First-principles data

HSE06 hybrid DFT gives the point defect H_i in monoclinic zirconia (charge 0, spin 1/2, about C1 symmetry, nucleus: Zr with 7 O at 2.05 to 2.30 Å, 5.71 Å from the atom with the most spin) (remark: this charge is never the stable one) a spin-up minus spin-down electron count in the atom's Voronoi cell of 0.007 electrons, a N_s↑ − N_s↓ in the atom's PAW sphere of 0.002 electrons and a d contribution to the site's PAW-sphere spin magnetisation of 0.005 electrons.
rev-vdW-DF2 on r2SCAN+rVV10 geometries predicts that one Mo atom on free-standing pristine graphene, at 6% biaxial tension (remark: the same calculation in r2SCAN+rVV10 missed its lab check) has a binding energy at the global-minimum site with respect to the free atom, positive if bound of 1.44 eV and a transition-state energy relative to the isolated atom, for passage through the sheet of 2.29 eV.